First-principles data

Calculations on the reaction O-H* + Ru(EtCp)(NC4H4) → O-Ru(NC4H4)* + EtCpH (Ru(EtCp)(NC4H4) = (ethylcyclopentadienyl)(pyrrolyl)ruthenium) on amorphous MoO3 with 4.1 OH per nm² (a model of molybdenum's native oxide) (1.46 nm² cell) with r²SCAN+rVV10 (remark: not checked against measurements; one patch of a glass that a learned potential made) yield an E(adsorbed products) − E(separated reactants) of -0.28 eV, a ΔE_rxn (separated reactants → separated products) of 0.68 eV and an E_des of the gaseous product of 0.96 eV. With a collision-limit estimate on PBE0-D3(BJ), we obtain for the gas-phase reaction TiCl3I → TiCl3 + I (remark: not checked against measurements) an upper-limit estimate of log10(k∞ / s⁻¹) at T = 200 °C of -8.1, an upper-limit estimate of log10(k∞ / s⁻¹) at T = 300 °C of -3.8 and an upper-limit estimate of log10(k∞ / s⁻¹) at T = 400 °C of -0.8. Calculations on wurtzite Al0.67Sc0.33N with Mg on 18.8% of the cation sites and compensating vacancies on 6.25% of the N sites (zero stress, one Al23Sc16Mg9N45 special quasirandom structure (SQS)) with r²SCAN+rVV10 yield an effective coordination of Al atoms of 3.8, an average length of bonds to Al of 1.895 Å, an effective coordination of Sc atoms of 4.1, an average length of bonds to Sc of 2.097 Å, an effective coordination of Mg atoms of 3.4 and an average length of bonds to Mg of 2.059 Å. With HSE06 on r²SCAN geometries, we obtain for a Zn atom (bonded to 4 O; 3.34 Å from the defect) at interstitial H (charge -1; as H on metal; nearest metals Zn at 1.6 Å, Zn at 1.8 Å, Zn at 1.9 Å, Zn at 3.3 Å and Zn at 3.4 Å) in amorphous Ga-Zn oxide (Ga:Zn = 1:5) (remark: such values missed their lab check; a learned potential made the glass; usually not the lowest form at this charge) a zinc-67 quadrupolar coupling C_Q of 27.1 MHz. Calculations on As on Si's site next to Zn on Si's site in diamond cubic Si [Fd-3m] (charge +1, spin 1, about C3v symmetry, nucleus: Si with 4 Si at 2.35 to 2.36 Å, 5.95 Å from the atom with the most spin, mean of 3 alike) with r²SCAN on HSE06 geometries (remark: the ground state is unsure; probably depends on the cell's size; the isotropic part lacks core polarization) yield an A_iso(²⁹Si) of -4.23 MHz and a ²⁹Si dipolar hyperfine coupling T (A∥ = a_iso + 2T) of -1.66 MHz. With ωB97M-V//PBE0-D3(BJ), we obtain for the gas-phase reaction ZnCl2(NH3) → ZnCl2 + NH3 (remark: not checked against measurements) a BDE at 298 K of 82.5 kJ/mol, a free energy change ΔG for the reaction at 298 K, 1 bar of 53 kJ/mol, a free energy change ΔG for the reaction at 500 K, 1 bar of 32 kJ/mol and a free energy change ΔG for the reaction at 700 K, 1 bar of 11 kJ/mol. With r²SCAN-D4//ωB97X-D3(BJ), we obtain for the gas-phase dissociative ionization e⁻ + Ir(MeCp)(CO)2 → Ir(CO)2⁺ + MeCp + 2 e⁻ (remark: not checked against measurements; a ground state's spin is unsure) a thermodynamic threshold energy at 0 K of 12.55 eV. Calculations on amorphous Ga2O3 with one O atom replaced by Cl (at the oxygen site whose three bonds to gallium measured 1.83, 1.91 and 1.92 Å before defect formation) with DFT-HSE06 (remark: a learned potential made the glass; not checked against measurements; one site in one model; the ion has left its site, so it's more like an interstitial near a neutral vacancy) yield a (+1/-1) transition level below the conduction band of 0.00 eV. With ωB97X-D3(BJ), we obtain for gaseous BCl2(NHMe)⁻ (doublet, anion of: dichloro(methylamino)borane) (remark: the ion is at best metastable) a maximum Hirshfeld atomic spin population for Cl of 0.11 and a Hirshfeld spin population on the methylamido ligand of 0.17. Calculations on the gas-phase reaction Te(vinyl)Cl → TeCl + vinyl with ωB97M-V//PBE0-D3(BJ) (remark: not checked against measurements; spin-orbit coupling is treated only roughly) yield a BDE at 298 K of 251.3 kJ/mol, a free energy change ΔG for the reaction at 298 K, 1 bar of 204 kJ/mol, a free energy change ΔG for the reaction at 500 K, 1 bar of 172 kJ/mol and a free energy change ΔG for the reaction at 700 K, 1 bar of 140 kJ/mol. With transition-state theory with Eckart tunneling on ωB97M-V//ωB97X-D3(BJ), we obtain for the gas-phase abstraction Ir(MeCp)(chd) + CH3 → Ir(cyclo[C(CH2)CHCHCHCH])(chd) + CH4 (chd: 1,3-cyclohexadiene) (remark: not checked against measurements) a log10 of the fraction of collisions leading to reaction at 100 °C (high-pressure limit) of -10.1, a log10 of the fraction of collisions leading to reaction at 200 °C (high-pressure limit) of -9.1, a log10 of the fraction of collisions leading to reaction at 300 °C (high-pressure limit) of -8.4 and a log10 of the fraction of collisions leading to reaction at 400 °C (high-pressure limit) of -7.8. With HSE06-D3(BJ)//r²SCAN+rVV10, we obtain for the reaction Zn-O-H* + Hf(NMe2)4 → Zn-O-Hf(NMe2)3* + HNMe2 (next cycle's ligand exchange; following O-H* + ZnMe2 → O-ZnMe* + CH4 and then O-ZnMe* + H2O → O-Zn(OH)* + CH4; the grafted Zn is bonded to one O and one OH of the surface) on OH-terminated α-cristobalite SiO2(101), 4.9 single SiOH/nm² (in-plane supercell area 1.63 nm²) (remark: r2SCAN+rVV10 missed its lab check on barriers; a barrierless path may exist; a lower path may exist) an Ea (relative to the adsorbed state) of 0.45 eV, an ETS − E(separated reactants) of -1.55 eV, a ΔE‡_rev (adsorbed products) of 1.21 eV and an energetic span δE, max(Ej − Ei) with state j after state i, desorption included of 1.24 eV. With B3LYP-D4/C-PCM, we obtain for the second intermediate in the aqueous oxidation of the Ge-Si bond of GeH(SiH3)F-SiH3 (a cluster model of SiGe) by HO2⁻ (3 further explicit waters, etchant at 1 mol/L, multistep oxidation; at this point: with the bond whole) a distance between the central Ge and the leaving Si of 2.382 Å. Calculations on Ce-doped tetragonal HfO2 (P42/nmc) with 9.38% of the cation sites substituted (zero stress, one Hf29Ce3O64 special quasirandom structure (SQS)) with r²SCAN+rVV10 yield a density (ρ) of 10.228 g/cc and an effective polar optical phonon frequency of 165 1/cm. Calculations on a Cu(i) center in α-Al2O3 [R-3c, #167] (q = +2, S = 1/2, approximately Ci symmetry) with DD-PBE0 on HSE06 geometries yield a spin population summed over all Al atoms of 0.00 electrons, a spin population summed over all Cu atoms of 0.74 electrons and a spin population summed over all O atoms of 0.26 electrons. Calculations on the gas-phase reaction HiPr-amd → CH3CH(CH3)NHC(CH3)NCHCH3 + CH3 (HiPr-amd: N,N'-diisopropylacetamidine) with a collision-limit estimate on r²SCAN-D4//PBE0-D3(BJ) with Lindemann falloff (remark: not checked against measurements) yield an upper-limit log10 k (k in s⁻¹) at 300 °C with 100 Pa of N2 as bath gas of -5.5. With DFT-PBEsol, we obtain for Hf0.5Zr0.5O2 in space group Pca2₁ (No. 29) (εxx = εyy = -1% referred to the polar phase's (001) plane, this phase's own lowest-energy orientation, one SQS realization, Hf16Zr16O64) (remark: not checked against measurements) a shortest edge length of the pseudo-cubic unit cell of 4.984 Å, an intermediate axis length of the pseudocubic unit cell of 5.090 Å and a max(apc, bpc, cpc) of 5.190 Å. With ωB97X-D3(BJ), we obtain for gaseous ZnEt(OiPr)⁻ (doublet, anion of: ethyl(isopropoxo)zinc) (remark: the ion is at best metastable) a Zn partial atomic charge (Hirshfeld) of 0.02 e, a Hirshfeld (stockholder) charge of the coordinated ethyl group of -0.42 e, a Hirshfeld charge of the isopropoxy group of -0.60 e, a Hirshfeld spin population on the Zn atom of 0.72, a Hirshfeld spin population summed over the atoms of the ethyl ligand of 0.15 and a Hirshfeld ρ_spin(OiPr) of 0.13. Calculations on an N atom (in Cl3H3MoN2; bonded to 2 H and N; accepting an H bond from N, donating an H bond to Cl) of the adsorbed product of the step N-MoCl4* + N2H4 → N-MoCl3(NHNH2)* + HCl (earlier: MoCl5 binds at N-H and loses Cl as HCl) on (0001) face of beta-Si3N4 bearing 6.0 NH2 and 6.0 NH species per square nanometre (at a coverage of 0.67/nm²) with r²SCAN ΔSCF on r²SCAN+rVV10 geometries (remark: its lab check passed, but had no case like this; the product may have lower forms) yield an EB(N 1s) (adsorbate-free surface E_vac = 0, calibrated to one experimental line) of 403.30 eV, a ΔEB(N 1s) relative to the substrate line of 2.88 eV, a N 1s core-level shift excluding final-state screening, relative to the same line of the substrate of 1.93 eV and a N 1s XPS shift due to final-state effects, measured from the substrate's own peak of 0.95 eV. With RPBE//rev-vdW-DF2, we obtain for the (211) surface of MoSi2 [I4/mmm] (outer planes as cut: Si/Mo/Si/Si at depths of 0.0/0.5/0.9/1.4 Å, axes: 3.2 × 3.2 × 7.9 Å) (remark: not checked against measurements) a surface energy γ of 2.11 J/m². With RPBE + transition-state theory with r²SCAN vibrations, we obtain for Si surface vacancy on C40 TaSi2(10-11) (Si-terminated) (as-cleaved surface cell kept, top atoms shifted to the lowest minimum found) (remark: the same calculation in r2SCAN missed its lab check on pure metals' adatoms; its lowest form is 2 × Si vacancy plus Si adatom; a lower path may exist) a log10 of the defect diffusion coefficient in cm²/s at 300 °C perpendicular to [010] of -12.4, a lg(δD) for surface mass transport, δD in cm³/s, T = 100 °C, across [010], stoichiometric crystal of -32.9, a lg(δD) for surface mass transport, δD in cm³/s, T = 300 °C, across [010], stoichiometric crystal of -24.8 and a lg(δD) for surface mass transport, δD in cm³/s, T = 400 °C, across [010], stoichiometric crystal of -22.6. With rev-vdW-DF2//r²SCAN+rVV10, we obtain for the reaction [C2H5S]* + Ru(tmm)(CO)3 → [C2H5S]Ru(tmm)(CO)2* + CO (Ru(tmm)(CO)3 = tricarbonyl(trimethylenemethane)ruthenium) at a full inhibitor layer of ethanethiol (bound by EtSH → C2H5S* + ½ H2; 5.0 per nm²), less one molecule per cell, on bare TiN(100) (1.78 nm² cell) (remark: not checked against measurements; an unconfirmed saddle) an energy of the transition state with respect to the separated reactants of 0.74 eV and an activation energy Ea referenced to the adsorbed state of 1.58 eV. With r²SCAN+rVV10, we obtain for W(CO)6 adsorbed on a free sheet of graphene (coverage 0.77 per nm², intact) a surface deformation energy of 0.00 eV, a deformation energy of the adsorbate of 0.01 eV, an interaction energy of the deformed adsorbate and surface of -0.42 eV and an E_ads,nl (nonlocal dispersion part of the adsorption energy) of -0.31 eV. With r²SCAN+rVV10, we obtain for one Zr atom on free-standing pristine monolayer 1T-PtSe2 (remark: this method missed its lab check) an E_ads at the most favorable site, referenced to the isolated atom, positive for binding of 7.23 eV, an energy at the penetration transition state, referenced to the free atom of -3.62 eV, a lowest-energy-site energy with respect to bulk zirconium of -1.28 eV and a ΔETS for passing through the sheet (ref. bulk Zr) of 2.34 eV.